Relaxed structures from a DFT study of interstitial H near the interface of SiO2 on Si(001)

They can include metastable forms and reference structures, such as a clean host or a free molecule. Learned potentials proposed many of the starting structures, and made any amorphous part.

A periodic cell (H13O172Si332, charge +1), relaxed in HSE06:
517
Lattice="12.1738 12.1738 0 -12.1738 12.1738 0 -0.3008 0.1299 29.8115" pbc="T T T"
O 0.97 8.331 0.034
O 0.969 20.504 0.035
O 5.983 6.084 0.132
Si -2.803 11.261 0.141
Si 9.374 11.263 0.131
O 5.983 18.255 0.135
O -8.349 13.552 0.251
O 3.823 13.55 0.256
Si 2.464 8.954 0.421
Si 2.464 21.127 0.416
O -1.739 10.113 0.517
O -1.738 22.288 0.513
Si 4.493 5.561 0.647
Si -9.901 13.099 0.567
Si 2.271 13.098 0.57
Si 4.493 17.733 0.649
Si -4.704 6.624 0.699
Si -0.446 7.684 0.653
Si -5.044 10.57 0.661
Si 7.133 10.573 0.653
Si -6.871 14.093 0.72
Si 5.301 14.09 0.723
Si -4.704 18.801 0.693
Si -0.446 19.859 0.656
Si -0.261 3.913 0.766
Si -0.261 16.087 0.767
Si -2.607 3.296 0.928
Si -2.607 15.47 0.925
O -2.301 12.5 1.03
O 9.874 12.502 1.023
Si -9.842 10.983 1.701
Si 2.33 10.982 1.706
Si 3.525 7.345 1.837
Si 3.525 19.519 1.836
Si -1.257 9.437 1.949
Si -1.257 21.614 1.946
Si 1.125 2.437 1.972
Si -0.067 5.877 2.006
Si -4.961 8.594 1.958
Si 7.213 8.597 1.954
Si -6.05 12.255 1.951
Si 6.123 12.252 1.95
Si 1.123 14.611 1.974
Si -0.067 18.051 2.007
Si -3.752 4.977 2.064
Si -7.345 15.916 2.079
Si 4.828 15.915 2.08
Si -3.753 17.153 2.06
Si -2.509 13.579 2.242
Si 9.666 13.576 2.24
Si 0.526 10.417 3.187
Si -7.992 11.563 3.163
Si 4.181 11.561 3.164
Si 0.527 22.593 3.183
Si 2.929 3.148 3.328
Si 1.773 6.646 3.274
Si -6.843 8.014 3.255
Si 5.33 8.015 3.253
Si 9.047 9.099 3.35
Si 2.928 15.321 3.329
Si 1.774 18.821 3.273
Si -1.917 5.563 3.408
Si -3.126 9.097 3.352
Si -5.526 16.465 3.423
Si 6.647 16.463 3.426
Si -1.919 17.737 3.406
Si -0.583 1.783 3.463
Si -4.363 12.867 3.457
Si 7.812 12.865 3.455
Si -0.585 13.959 3.466
Si 1.135 8.551 4.559
Si -7.414 9.809 4.642
Si 4.757 9.806 4.643
Si -8.62 13.401 4.571
Si 3.552 13.399 4.571
Si 1.136 20.727 4.556
Si -1.288 3.682 4.702
Si 2.373 4.923 4.734
Si -6.175 6.184 4.653
Si 5.997 6.185 4.651
Si -3.725 10.966 4.685
Si 8.447 10.965 4.686
Si -0.043 12.112 4.738
Si -1.291 15.858 4.703
Si 2.372 17.097 4.734
Si -0.041 24.286 4.737
Si -2.513 7.35 4.779
Si -4.964 14.664 4.801
Si 7.211 14.661 4.801
Si -2.515 19.525 4.776
Si 4.208 5.536 6.048
Si -0.642 7.977 6.032
Si 2.937 9.159 5.987
Si -5.573 10.374 6.022
Si 6.598 10.373 6.022
Si -10.386 12.79 6.024
Si 1.787 12.788 6.025
Si -6.837 14.016 6.029
Si 5.336 14.013 6.026
Si 4.209 17.708 6.047
Si -0.643 20.152 6.028
Si 2.938 21.336 5.983
Si -3.1 3.078 6.083
Si 0.528 4.311 6.053
Si -4.368 6.742 6.069
Si -1.907 11.56 6.058
Si 10.267 11.562 6.057
Si -3.103 15.253 6.086
Si 0.527 16.485 6.052
Si -4.37 18.916 6.066
Si 1.15 2.461 7.371
Si -3.734 4.907 7.413
Si -0.065 6.14 7.396
Si 3.573 7.357 7.387
Si -4.962 8.567 7.415
Si 7.207 8.563 7.415
Si -1.288 9.761 7.426
Si -9.809 10.973 7.384
Si 2.361 10.971 7.386
Si -6.181 12.205 7.383
Si 5.987 12.201 7.382
Si -2.501 13.409 7.4
Si 9.674 13.409 7.402
Si 1.147 14.634 7.369
Si -7.392 15.857 7.387
Si 4.783 15.855 7.383
Si -3.742 17.083 7.415
Si -0.069 18.315 7.393
Si 3.575 19.533 7.382
Si -1.29 21.935 7.422
Si -0.674 1.867 8.742
Si 2.961 3.087 8.742
Si -1.896 5.527 8.749
Si -7.996 11.583 8.747
Si 4.175 11.58 8.749
Si -4.345 12.822 8.737
Si 7.823 12.82 8.732
Si -0.676 14.035 8.74
Si 2.961 15.255 8.736
Si -1.9 17.701 8.746
Si 1.758 18.904 8.744
Si 1.757 6.729 8.753
Si -6.779 7.944 8.769
Si 5.393 7.943 8.773
Si -3.125 9.151 8.776
Si 0.535 10.401 8.762
Si 6.612 16.447 8.751
Si -5.569 16.454 8.76
Si -3.128 21.324 8.77
Si 0.535 22.578 8.755
Si -1.27 3.699 10.105
Si 2.374 4.903 10.115
Si -2.529 7.31 10.131
Si 1.127 8.553 10.091
Si -7.38 9.777 10.111
Si 4.785 9.771 10.114
Si -3.731 11.008 10.099
Si 8.433 11.003 10.092
Si -12.244 12.237 10.111
Si -0.073 12.235 10.116
Si -8.604 13.429 10.089
Si 3.562 13.426 10.09
Si -4.936 14.644 10.115
Si 7.236 14.639 10.113
Si -1.277 15.869 10.097
Si 2.377 17.077 10.102
Si -6.185 18.271 10.135
Si 6.005 18.269 10.118
Si -2.539 19.482 10.128
Si 1.128 20.73 10.08
Si 2.95 9.143 11.439
Si 10.255 11.644 11.439
Si -6.777 14.031 11.444
Si 5.391 14.028 11.44
Si -0.693 20.105 11.437
Si 2.951 21.32 11.426
Si -3.106 3.109 11.459
Si 0.57 4.281 11.475
Si 4.17 5.501 11.521
Si -4.348 6.68 11.5
Si -0.692 7.932 11.453
Si -5.556 10.407 11.456
Si 6.609 10.407 11.454
Si -1.911 11.638 11.456
Si 1.747 12.841 11.478
Si -10.425 12.851 11.473
Si -3.106 15.287 11.466
Si 0.571 16.441 11.454
Si 4.19 17.659 11.492
Si -4.356 18.859 11.508
Si -9.826 10.976 12.749
Si -1.356 21.947 12.732
Si -0.033 6.11 12.805
Si 3.53 7.353 12.85
Si -4.969 8.558 12.77
Si 7.174 8.556 12.777
Si -1.336 9.774 12.758
Si 2.333 10.967 12.758
Si -6.166 12.237 12.82
Si 5.995 12.233 12.818
Si -2.49 13.485 12.822
Si 9.68 13.479 12.817
Si -7.369 15.818 12.849
Si 4.805 15.817 12.846
Si -0.036 18.273 12.773
Si 3.575 19.524 12.805
Si 1.187 2.486 12.895
Si -3.721 4.866 12.909
Si 1.186 14.662 12.888
Si -3.727 17.048 12.921
Si 0.472 22.549 14.04
Si -6.779 7.983 14.143
Si -3.175 9.208 14.108
Si 8.975 9.245 14.091
Si 0.505 10.327 14.079
Si -8.023 11.568 14.118
Si 4.141 11.564 14.114
Si 7.821 12.945 14.15
Si -0.682 1.905 14.212
Si -1.816 5.515 14.178
Si 1.736 6.706 14.245
Si 5.366 7.99 14.165
Si -4.34 12.937 14.162
Si -0.674 14.087 14.213
Si -1.792 17.67 14.179
Si 1.788 18.792 14.161
Si -9.124 15.191 14.29
Si 3.046 15.189 14.285
Si -5.599 16.406 14.28
Si 6.584 16.399 14.264
Si 1.312 20.76 15.313
Si -2.449 7.411 15.419
Si -3.775 11.082 15.427
Si 8.349 11.091 15.428
Si -0.09 12.156 15.402
Si -2.52 19.575 15.358
Si -0.1 24.333 15.437
Si -6.184 6.166 15.46
Si -7.328 9.812 15.515
Si 4.765 9.802 15.536
Si -6.226 18.338 15.488
Si -1.256 3.717 15.634
Si 2.488 4.897 15.596
Si 1.059 8.555 15.556
Si -8.574 13.275 15.625
Si 3.596 13.278 15.613
Si 2.511 17.062 15.618
Si -5.026 14.58 15.749
Si 7.141 14.576 15.747
Si -1.239 15.893 15.656
H 0.258 20.463 16.463
Si -4.228 6.603 16.63
Si -4.264 18.773 16.638
Si -1.869 11.441 16.718
Si 10.249 11.476 16.717
Si -9.236 9.369 16.791
Si 2.831 9.379 16.821
Si 6.42 10.947 16.768
Si -5.69 10.951 16.771
Si -10.381 12.264 16.806
Si 1.778 12.295 16.788
Si -3.293 3.566 16.883
Si 0.678 4.31 16.928
Si -0.917 8.461 16.872
Si -3.288 15.748 16.888
Si 4.281 5.572 17.014
Si -6.631 13.223 17.001
Si 5.526 13.234 16.999
Si 0.675 16.55 16.96
Si 4.334 17.747 16.989
O -3.885 5.077 17.105
O -3.85 17.273 17.132
Si -1.291 20.604 17.052
O -1.424 9.957 17.241
O -9.863 10.785 17.286
O 2.318 10.845 17.325
O -1.502 22.158 17.308
O 0.399 5.747 17.631
O 0.358 18.018 17.615
H -7.397 16.522 17.71
H 4.814 16.509 17.67
O -4.342 7.637 17.883
H -2.114 12.322 17.888
H 10.015 12.369 17.88
O -4.282 19.862 17.86
O 1.06 3.3 18.15
O 3.077 20.564 18.097
O 3.097 8.446 18.153
O -5.284 10.166 18.162
O 6.864 10.175 18.16
O -10.877 12.898 18.218
O 1.247 13.004 18.151
O 1.046 15.593 18.231
O -2.967 3.119 18.422
O -0.83 7.831 18.373
O -2.966 15.275 18.42
O -1.017 19.984 18.502
Si 4.149 7.304 18.644
Si 4.155 19.452 18.634
Si -0.481 6.339 18.847
Si -5.151 8.68 18.8
Si 7.034 8.695 18.793
O 5.569 8.039 18.919
O -6.648 8.091 18.937
Si -0.481 18.506 18.906
Si 1.593 2.071 19.045
O -1.826 5.473 18.989
Si 1.575 14.297 19.044
O -1.761 17.571 19.069
Si -7.564 13.498 19.214
Si 4.59 13.516 19.214
O -8.97 14.348 19.248
O 3.187 14.373 19.235
Si -2.523 4.154 19.599
Si -2.525 16.268 19.628
O -7.865 12.001 19.811
O 4.293 12.024 19.811
O 3.73 6.732 20.125
O 3.734 18.821 20.071
O 0.384 6.339 20.186
O -4.346 8.808 20.188
O 7.842 8.835 20.177
O -6.529 14.26 20.195
O 5.618 14.287 20.196
O 0.463 18.599 20.185
O 0.776 1.972 20.436
O 0.771 14.138 20.44
O -3.794 16.795 20.44
O -1.417 3.408 20.471
O -3.781 4.636 20.456
O -1.471 15.495 20.525
H -10.057 11.02 20.623
H 2.122 10.991 20.617
O -6.101 17.901 20.811
O 6.06 17.89 20.818
H 2.39 7.963 21.076
O -3.479 11.126 21.129
O 8.729 11.139 21.137
Si -8.714 11.4 21.077
Si 3.452 11.388 21.072
O 10.582 13.048 21.135
O -4.157 13.629 21.118
O 7.986 13.623 21.092
Si -0.646 2.199 21.175
O -1.57 12.978 21.176
Si -0.642 14.313 21.206
Si 4.702 6.36 21.39
Si 4.668 18.514 21.37
Si -4.92 4.916 21.543
Si -4.079 9.68 21.524
Si 8.124 9.694 21.523
Si -5.614 14.181 21.528
Si 6.54 14.189 21.522
Si -4.916 17.085 21.54
H 1.957 20.876 21.472
Si 0.516 6.969 21.663
O 1.692 8.069 21.727
O -8.024 10.087 21.715
O 4.219 10.106 21.69
Si -3.062 12.576 21.678
Si 9.109 12.611 21.663
Si 0.564 19.117 21.713
O -0.828 19.86 22.037
O 1.836 20.071 21.973
O -0.87 7.678 22.061
O -5.463 15.677 22.116
O 6.718 15.676 22.12
O -7.152 7.688 22.177
O 5.047 7.701 22.205
O -8.823 12.541 22.215
O 3.338 12.52 22.222
O 3.994 5.237 22.302
O -5.496 9.807 22.275
O 6.726 9.8 22.305
O 3.973 17.396 22.302
O -3.021 9.014 22.522
O -2.979 21.181 22.492
O 0.777 5.711 22.642
Si -6.968 9.232 22.587
Si 5.237 9.256 22.597
O 5.847 13.241 22.646
O 0.744 17.822 22.65
O -0.405 2.658 22.703
O -6.314 13.243 22.655
O -0.395 14.793 22.728
O -4.412 5.814 22.79
O -4.395 17.981 22.781
O -2.21 4.57 23.205
Si -1.812 8.239 23.23
Si -7.837 13.318 23.228
Si 4.325 13.307 23.224
O -8.271 14.864 23.179
O 3.89 14.853 23.174
O -2.202 16.721 23.204
Si -1.78 20.405 23.212
O -3.146 12.651 23.291
O 9.038 12.702 23.276
Si 3.871 4.241 23.572
Si 3.863 16.402 23.571
Si -1.173 3.513 23.844
Si -3.226 5.638 23.873
Si -1.178 15.654 23.853
Si -3.208 17.802 23.865
O -2.45 7.029 24.102
O -2.418 19.19 24.072
Si 1.075 5.319 24.169
O -0.929 9.155 24.235
O -7.187 9.403 24.187
O 4.998 9.425 24.195
Si 1.061 17.454 24.186
O -0.904 21.321 24.223
O 2.451 4.51 24.27
O 2.445 16.663 24.282
O -0.875 12.408 24.491
O 11.3 12.416 24.482
Si -2.333 13.082 24.61
Si 9.851 13.111 24.603
O -2.068 2.522 24.746
O -0.087 4.327 24.718
O -7.938 12.631 24.694
O 4.234 12.63 24.697
O -2.098 14.673 24.739
O -0.098 16.463 24.74
O -7.135 16.707 24.657
O 5.03 16.693 24.658
O 1.15 6.668 25.034
O -10.481 11.999 24.974
O 1.692 11.994 24.986
O 1.124 18.815 25.033
O 4.802 7.061 25.158
O 4.804 19.221 25.155
O -3.768 5.1 25.286
O -3.758 17.285 25.282
Si -6.744 8.501 25.463
Si 5.433 8.513 25.468
O -5.122 8.504 25.63
O 7.056 8.505 25.63
Si 0.219 12.149 25.635
Si -11.954 12.154 25.626
Si -1.007 9.37 25.848
Si -9.094 12.277 25.774
Si 3.08 12.28 25.779
Si -0.998 21.542 25.835
Si 4.946 5.617 25.857
O -3.113 12.608 25.916
O 9.065 12.629 25.905
Si 4.942 17.778 25.856
O -2.593 9.414 26.133
O -2.587 21.585 26.105
O -0.25 10.738 26.312
O -0.246 22.913 26.298
Si 1.123 7.372 26.482
O 2.258 8.523 26.52
Si 1.118 19.535 26.476
O 2.255 20.684 26.502
O 0.319 1.301 26.597
O -0.308 8.125 26.631
Si -4.109 9.264 26.648
Si 8.075 9.268 26.638
O 0.316 13.475 26.602
O -0.308 20.299 26.626
O -8.881 10.999 26.732
O 3.301 11.009 26.746
O -9.264 13.562 26.749
O -5.886 17.903 26.734
O 6.279 17.891 26.739
Si -4.421 5.066 26.756
O 3.686 5.224 26.765
O -4.717 10.753 26.849
O 7.472 10.759 26.832
O 2.907 13.568 26.75
Si -4.415 17.246 26.752
O 3.679 17.394 26.765
O -7.371 8.981 26.879
O 4.809 8.99 26.886
Si -3.892 12.094 27.21
Si 8.293 12.101 27.2
O -4.704 15.73 27.207
O 7.467 15.723 27.21
Si -8.866 9.475 27.258
Si 3.315 9.485 27.27
Si -10.612 14.097 27.479
Si 1.559 14.097 27.483
O 1.756 3.544 27.634
O 1.398 6.2 27.585
O 1.75 15.717 27.641
O 1.395 18.372 27.587
Si 2.488 5.001 27.815
O -3.455 5.879 27.775
O -4.888 13.217 27.78
O 7.291 13.213 27.783
Si 2.485 17.172 27.818
O -3.449 18.059 27.771
O -4.018 8.467 28.047
O -4 20.65 28.04
O -2.849 11.729 28.387
O 9.335 11.73 28.377
Si -4.879 14.696 28.427
Si 7.294 14.691 28.43
Si -3.438 7.151 28.809
O -9.172 9.382 28.846
Si -3.435 19.331 28.805
O 3.012 9.389 28.859
O -10.889 13.39 28.91
O 1.284 13.388 28.913
H -0.165 4.277 29.168
H -6.134 10.485 29.233
H 6.041 10.487 29.226
H -0.165 16.452 29.169
O 3.175 5.169 29.274
O -1.913 7.426 29.348
O -6.271 14.776 29.265
O 5.901 14.769 29.267
O 3.174 17.344 29.276
O -1.911 19.599 29.349
O -3.613 14.993 29.377
O 8.559 14.992 29.381
